DFT results

PET-MAD-S 1.6 (machine-learned potential) predicts that a neutral vanadium-site vacancy in ZrV4W (F-43m) (24-atom simulation cell, with respect to the elemental phases) has a defect formation enthalpy ΔHf of 2.31 eV.
r2SCAN gives a (0001) slab of YZr3 (P63/mmc) (t_film = 10.4 Å) an average nearest-neighbor distance of 3.073 angstrom, a vertical distance between the film's topmost and bottommost nuclei of 8.549 angstrom and a minimum atomic pair distance r_min of 2.999 angstrom.
HSE06 predicts that Ag2Zn2InGa (Pm) has a computed band gap Eg of 0.00 eV.
PBEsol predicts that neutral iron on the nickel site in FePtNi2 (P4/mmm) (32-atom supercell) has a N(E) within ~0.4 eV of EF of 0.899 states/eV per atom, a spin polarization near EF of -49.89 %, a total magnetic moment per cell of 39.92 μ_B and a largest local spin magnetic moment μ_spin of 3.020 μ_B.
PET-OMAD-S (machine-learned potential) predicts that SrMg2Ag (Cmcm) has a GH of 16.59 GPa, an E_VRH of 42.43 GPa, a Hill-averaged Poisson ratio of 0.279, an aggregate compressional wave velocity VP of 3.731 km s⁻¹, a polycrystalline shear wave velocity of 2.067 km s⁻¹ and a Debye temperature ΘD from the average sound velocity of 231.1 K.
r2SCAN gives neutral interstitial sodium in NaBiZr2O6 (C2/m) (30-atom supercell) a total magnetic moment per cell of 1 μ_B and a largest local spin magnetic moment μ_spin of 0.154 μ_B.
r2SCAN+D3(BJ) gives indium replacing zirconium in Zr2Sn2PtS10 (P-3m1) (site fraction 1/6) a substitutional energy of 4.67 eV.
r2SCAN gives a (100) slab of Pb2SnSSe2 (Imm2) (t_film = 4.2 Å) a surface energy per unit area of 0.18 J m-2.
HSE06+D3(BJ) gives a sheet of USb2O6 (C2/m) (2 layers) an EA of 3.39 eV.
PBEsol gives LaAg8Zn4 (I4/mmm) a formation enthalpy of -0.16 eV per atom.
PBEsol+DMFT gives VCo8 (I4/mmm) a largest long-lived d-shell local moment in the paramagnetic state of 0.594 μ_B and a maximum instantaneous local moment of a d shell of 1.888 μ_B.
HSE06+D3(BJ) predicts that a neutral Ga vacancy (site 5 of 8) in Ga8TeSe5S2 (Pm) (32-atom cell) has a computed largest energy gap near the Fermi level of 1.523 eV and a computed occupied-unoccupied gap of 0.000 eV.
r2SCAN+rVV10 gives neutral oxygen in an interstitial position in ScZr2InN (P4/mmm) (30-atom simulation cell, with respect to the elemental phases) a defect formation enthalpy ΔHf of -4.26 eV.
LDA predicts that neutral hydrogen in an interstitial position in LiOsCl6 (C2/m) (32-atom simulation cell, with respect to the elemental phases) (remark: doubtful: it includes the strain energy of another functional's geometry) has a defect formation enthalpy ΔHf of -0.85 eV.
HSEsol predicts that Be substituting for Al (site 2 of 2) in D022 NbAl3 (I4/mmm) (1 in 27) has a N(E) within ~0.4 eV of EF of 0.173 states/eV per atom.
HSE06 predicts that a (11-20) slab of In3AlO6 (P-6m2) (t_film = 5.1 Å) has a computed smallest direct gap of 2.582 eV.